- free-standing HfO2 slab (parent phase: tetragonal P42/nmc, orientation: (001), cation layers: 2), Miller indices refer to a 3.6 × 3.6 × 5.2 Å cell, 2 O per 25 Å² cell on each surface replaced by 2 F each: LDA on r²SCAN+rVV10 geometries (remark: not checked against measurements) energy of the parent bulk crystal relative to the bulk monoclinic (P21/c) phase 114.6 meV per cation
- adsorbed CH3C on the (111) surface of copper, slab area 0.9 × 10⁻¹⁴ cm² per cell: rev-vdW-DF2 WF at 1.1 per nm² 4.63 eV, average Bader charge per adsorbate at a coverage of 1.1 nm⁻² -0.40 e, WF at 2.2 per nm² 4.34 eV, average Bader charge per adsorbate at a coverage of 2.2 nm⁻² -0.42 e, WF at 3.3 per nm² 4.11 eV, average Bader charge per adsorbate at a coverage of 3.3 nm⁻² -0.44 e
- Ir(acac)(CO)2 adsorbed on Ir(111) precovered with 11.2 Al per nm², 1.61 nm² cell, acac: acetylacetonate: r²SCAN+rVV10//rev-vdW-DF2 (remark: the same calculation in rev-vdW-DF2 missed its lab check on clean surfaces; the surface itself rearranges; a bond is so stretched that an adsorbate may be little more than its pieces; the layer rearranges into a higher form than its reference, and a lower one may exist; it may split as it lands; the search may have missed a lower arrangement of the layer) adsorption energy E_ads (negative = bound) -4.43 eV
- Al (aluminium) (Fm-3m), unsupported Ø 0.45 nm nanowire with [100] axial orientation, made, periodic cell containing 4 atoms: PBEsol on rescaled r²SCAN geometries (remark: run without spin, though it may be magnetic) N(E_F) 0.675 states/(eV atom)
- gas-phase dissociation 2-C5F8⁺ → CF3CF2CCCF2 + F⁺, parent molecule: octafluoro-2-pentyne: ωB97M-V//ωB97X-D3(BJ) (remark: not checked against measurements) 0 K dissociation energy 10.63 eV
- Ti-site-substituted SrTiO3 in the perovskite structure (1 Hf per 4 f.u.), coherently strained (110) film, biaxial ε_∥ = -2%, P1 symmetry, referred to pseudocubic axes with b ≥ a: r²SCAN+rVV10 (remark: not checked against measurements; for one orientation of the dopants; omits the quantum motion that keeps real SrTiO3 non-polar; includes local shifts around the defects) mean polar displacement Δ_Ti along a 0.053 Å, average polar displacement of Ti along b 0.051 Å, avg. Ti polar shift ∥ c 0.006 Å
- Ti(NH)Cl3(a) → Ti(NH)Cl2(a) + Cl(a) on TiN(100)-N/Ti: RPBE//rev-vdW-DF2 reaction barrier measured from the adsorbed reactant 0.77 eV
- amorphous 4:1:1 indium-gallium-zinc oxide, O atom (bonded to 2 In, 1 Ga and 1 Zn at 2.00 to 2.24 Å), quenched structure 2, no defects: LAK on r²SCAN geometries (remark: such values missed their lab check; a learned potential made the glass) C_Q (e²qQ/h) of ¹⁷O -1.81 MHz
- bcc Mo(110) under a thin melt-quenched Ru layer, layer coverage 28 nm⁻², mean over 2 configurations, surface supercell area 112 Å²: r²SCAN (remark: a learned potential made the layer; the samples are probably one ordered structure) mean Mo–Ru bond distance across the interface between added atoms and substrate 2.87 Å
- reaction Te(NH2)(g) → Te(g) + NH2(g): ωB97M-V//ωB97X-D3(BJ) (remark: not checked against measurements) bond dissociation energy (BDE) at 0 K 2.24 eV
- aqueous conversion of [Zn(C8H4O4)(H2O)5] (octahedral, singlet, ligand bound by 1 carboxyl O) to [Zn(C8H4O4)(H2O)3] (trigonal bipyramidal, singlet, ligand bound by 2 carboxyl O), balanced by liquid water; ligand, in any protonation state: phthalate: r²SCAN-D4/SMD//B3LYP-D4 with no outer waters (remark: not checked against measurements) standard Gibbs energy difference (products − reactants) at 25 °C 12.5 kJ mol⁻¹
- (101) surface of α-cristobalite SiO2 with 4.9 Q³ silanols/nm², band of the torsion of OH bonded to Si (one mode per cell) at the reacting site before the step O-HfCl3* + NH3 → O-HfCl2(NH2)* + HCl (earlier: HfCl4 binds at O-H and loses Cl as HCl), computational cell 1.6 nm² in area: rev-vdW-DF2 (remark: such values missed their lab check in r2SCAN+rVV10) harmonic frequency ω 501 cm^-1
- AlH(N(CH3)2)2 adsorbed on Al-terminated θ-CuAl2(001): RPBE//rev-vdW-DF2 (remark: the same calculation in rev-vdW-DF2 missed its lab check) adsorption energy E_ads (negative = bound) -1.27 eV, formation energy w.r.t. Al(s) + CH4(g) + NH3(g) + H2(g) 3.29 eV
- amorphous In-Zn-O with In:Zn = 1:3, In atom (bonded to 6 O; 2.57 Å from the defect) at an O vacancy (charge +2; the missing O was bonded to 3 In and 1 Zn; nearest metals Zn at 1.7 Å, In at 2.6 Å, In at 2.7 Å, In at 2.8 Å and Zn at 3.2 Å): r²SCAN (remark: such values missed their lab check, which had only other elements; a learned potential made the glass; includes a lasting rearrangement of the glass) nuclear quadrupole interaction constant C_Q(¹¹⁵In) 211 MHz, asymmetry parameter η of the electric field gradient tensor 0.40
- otherwise clean Si(001)-2×1, strained by +1.5% in its plane, reaction H* + H* → H2(g) (recombinative desorption) at neighbouring atoms of two dimers in one row (Si-H and Si-H), 2.44 nm² cell: HSE06-D3(BJ)//r²SCAN+rVV10 (remark: r2SCAN+rVV10 missed its lab check on barriers; a bare dimer is flat rather than buckled in some state; on this stretched face a flat dimer may be lower) E_a 2.24 eV, reverse activation energy from the adsorbed products 0.18 eV
- an isolated pair of neutral B and Se atoms, lowest electronic state found, relative to the separate atoms: scalar-relativistic MP2 (remark: not checked against measurements) interaction energy at a separation of 0.35 Å 1017.5 eV, interaction energy at a separation of 0.4 Å 726.7 eV, interaction energy at a separation of 0.45 Å 521.6 eV, interaction energy at a separation of 0.5 Å 380.5 eV, interaction energy at a separation of 0.6 Å 214.4 eV, interaction energy at a separation of 0.7 Å 129.4 eV
- [TiO2Cl(OH)]²⁻(aq), tetrahedral shape, 2S + 1 = 1: B3LYP-D4/C-PCM with no outer waters d(O–H) of the most positively charged hydrogen 0.968 Å, zero point energy E_ZP 48.6 kJ mol⁻¹, titanium coordination number (CN) 4
- initially bare rutile SnO2(110), after replacing 7.0 O per nm² by 2 Cl each, reaction O(surface) + 2 HCl(g) → 2 Cl(surface) + H2O(g), 1.29 nm² cell: rev-vdW-DF2//r²SCAN+rVV10 (remark: not checked against measurements; a rebuilt layer, which a real surface needn't reach; sensitive to the slab's thickness) cumulative average reaction energy up to this coverage, starting from zero -0.83 eV, avg. reaction energy, initial coverage 4.7 nm⁻², final coverage as stated 0.50 eV
- BH2N(CH3)2 adsorbed on Mo(321): detailed balance with unit sticking on r²SCAN+rVV10//rev-vdW-DF2 (remark: the same calculation in rev-vdW-DF2 missed its lab check on binding energies) log10 of the desorption rate constant in s⁻¹ at 200 °C -10.3, log10 of the desorption rate constant in s⁻¹ at 300 °C -5.4, log10 of the desorption rate constant in s⁻¹ at 400 °C -2.0
- amorphous In-Ga-O with In:Ga = 1:1, O atom (of those within 4 Å) whose 1s level changes most at interstitial H (charge -1): LAK ΔSCF on r²SCAN geometries (remark: not checked against measurements; a learned potential made the glass; without the cell's charged background, about 0.2 eV higher per unit of positive charge; some sites include a lasting rearrangement of the glass; most sites probably have a lower form) average O 1s chemical shift from the mean oxygen binding energy in the defect-free film (16 sites) -0.20 eV, E_b(O 1s, lowest of 16 sites) − E_b(O 1s, defect-free film mean) -0.81 eV, O 1s core-level shift (CLS) from the mean O 1s BE of the defect-free film, maximum across 16 sites 0.59 eV, O 1s XPS binding energy shift from the oxygen average of the defect-free film, mean of the 5 sites coordinated to 2 In and 1 Ga -0.44 eV, O 1s XPS binding energy shift from the oxygen average of the defect-free film, mean of the 6 sites coordinated to 1 In and 2 Ga -0.01 eV
- wurtzite Al0.75Sc0.25N with 4.17% Y on the cation sublattice, 0 GPa, Al34Sc12Y2N48 quasirandom supercell, single configuration: r²SCAN+rVV10 (remark: this method missed its lab check) ε_∞,⊥ 4.92, electronic dielectric constant along [0001] 5.10
- a-HfO2/a-InGa3Zn2O8 interface with a nearby oxygen vacancy, 0.9 Å into the amorphous HfO2 from interface 2, total charge +1, reaction: H in the O vacancy → the vacancy + H on a nearby anion: HSE06 (remark: one path at one site in one model; not checked against measurements) activation barrier in the forward direction 1.63 eV
- Ru(EtCp)2 adsorbed on Si0.5Ge0.5(100), with OH on each dimer's Si and H on its Ge, on alternate sides of the row, 0.82 intact molecules per nm²: r²SCAN+rVV10 (remark: not checked against measurements; one random arrangement of the alloy) adsorption energy (negative if bound) -0.97 eV
- gaseous HfH2F, name: fluorodihydridohafnium: ωB97M-V//ωB97X-D3(BJ) Hf 5d weight in the excess-electron MO of the relaxed anion 60 %, Hf 6s weight in the excess-electron MO of the relaxed anion 33 %, weight of the relaxed anion's excess-electron orbital outside the span of the occupied free-atom shells 6 %, root-mean-square orbital radius r_rms of the excess electron (relaxed anion) 2.1 Å